First-principles data

PBEsol predicts that rhombohedral barium fluosilicate (BaSiF₆) in R-3 (on the lattice of SrSiF6) (remark: doubtful) has a directional harmonic mean hole mass ⟨1/mh*⟩⁻¹ of 4.486 m_0.

HSE06 predicts that scheelite-type SrMoO4 in I41/a (at 12 GPa) (remark: doubtful) has a directional harmonic mean hole mass ⟨1/mh*⟩⁻¹ of 2.179 m_0.

PBEsol predicts that cubic Pb₂AlNbO₆ in Fm-3m has a directional harmonic mean hole mass ⟨1/mh*⟩⁻¹ of 0.421 m_0, an isotropic shear modulus μ (Hill approximation) of 95.65 GPa, a polycrystalline Young's modulus (Hill) of 244.9 GPa, a second-order elastic constant C11 of 292.2 GPa and a second-order elastic constant C12 of 132.4 GPa.

r²SCAN+rVV10 predicts that triclinic disilver dimolybdate (Ag₂Mo₂O₇) in P-1 (-2% biaxial strain in the (100) plane) (remark: doubtful) has a directional harmonic mean hole mass ⟨1/mh*⟩⁻¹ of 2.146 m_0.

PBEsol gives Cu2ZnBr2I2 in P1 a directional harmonic mean hole mass ⟨1/mh*⟩⁻¹ of 0.623 m_0, an isotropic shear modulus μ (Hill approximation) of 12.20 GPa, a polycrystalline Young's modulus (Hill) of 31.49 GPa, a Voigt-Reuss-Hill Poisson ratio ν_VRH of 0.291 and a polycrystalline P-wave velocity of 2.794 km s⁻¹.

rVV10 predicts that monoclinic C₃F₃BrN₂S₃ in P2₁/m (remark: doubtful) has a directional harmonic mean hole mass ⟨1/mh*⟩⁻¹ of 2.190 m_0.

LDA gives rhombohedral Zn₂Ga₃AlO₈ in R-3m a directional harmonic mean hole mass ⟨1/mh*⟩⁻¹ of 2.021 m_0.

GLLB-SC predicts that monoclinic Pb₂SrCaS₄ in P2/m has a directional harmonic mean hole mass ⟨1/mh*⟩⁻¹ of 0.430 m_0.

TASK predicts that monoclinic InGaAl₂N₄ in C2/m has a directional harmonic mean hole mass ⟨1/mh*⟩⁻¹ of 0.830 m_0.

rev-vdW-DF2 predicts that monoclinic GaSeBr₇ in Pc (remark: doubtful) has a directional harmonic mean hole mass ⟨1/mh*⟩⁻¹ of 2.770 m_0.

r²SCAN gives monoclinic dibismuth tetroxide (BiO₂) in C2/c a directional harmonic mean hole mass ⟨1/mh*⟩⁻¹ of 2.034 m_0.

MS1 gives rhombohedral LiAgPb₂Cl₆ in R3 (remark: doubtful) a directional harmonic mean hole mass ⟨1/mh*⟩⁻¹ of 6.261 m_0.

rSCAN predicts that hexagonal trifluoroarsine (AsF₃) in P6₃/mmc has a directional harmonic mean hole mass ⟨1/mh*⟩⁻¹ of 1.386 m_0.

r²SCAN+rVV10 predicts that monoclinic SnS₂O₈ in C2/m (remark: doubtful) has a directional harmonic mean hole mass ⟨1/mh*⟩⁻¹ of 5.394 m_0.

r²SCAN predicts that rhombohedral KNaBeGeCl₆ in R3 (remark: doubtful) has a directional harmonic mean hole mass ⟨1/mh*⟩⁻¹ of 4.474 m_0.

mBJ gives tetragonal Ba₃HfSnO₇ in I4mm (remark: doubtful) a directional harmonic mean hole mass ⟨1/mh*⟩⁻¹ of 1.886 m_0.

HSE06 gives monoclinic CsLiTeBr₄Cl₂ in C2 (remark: doubtful) a directional harmonic mean hole mass ⟨1/mh*⟩⁻¹ of 4.530 m_0.

TASK predicts that trigonal SnZnSSe in P3m1 (+2% biaxial strain in the (0001) plane) has a directional harmonic mean hole mass ⟨1/mh*⟩⁻¹ of 0.511 m_0.

BLYP predicts that trigonal Ba₃As₂S₈ in P-3m1 (+0.75% biaxial strain in the (0001) plane) has a directional harmonic mean hole mass ⟨1/mh*⟩⁻¹ of 0.818 m_0.

rev-vdW-DF2 predicts that trigonal HfSn₂SSe₅ in P3m1 (-1.5% uniaxial strain along [1-100]) has a directional harmonic mean hole mass ⟨1/mh*⟩⁻¹ of 0.467 m_0, an energy difference ΔE with respect to the unstrained lattice of 1.864 meV per atom and a uniaxial normal stress (compression negative) of -1.529 GPa.

EV93 gives rhombohedral Hg₃Cd₂S₅ in R3m (on the lattice of Pb3Cd2S5) (remark: doubtful: the gap is so narrow that the bands may be inverted) a directional harmonic mean hole mass ⟨1/mh*⟩⁻¹ of 0.578 m_0.

r²SCAN+D3(BJ)-ATM gives trigonal K₂Li₄UO₆ in P-3m1 a directional harmonic mean hole mass ⟨1/mh*⟩⁻¹ of 2.249 m_0.

PBEsol predicts that ZnC2N2S2 in C2/c has a directional harmonic mean hole mass ⟨1/mh*⟩⁻¹ of 1.300 m_0.

r²SCAN predicts that tetragonal B₂GaAl₂N₅ in I-4m2 has a directional harmonic mean hole mass ⟨1/mh*⟩⁻¹ of 1.004 m_0.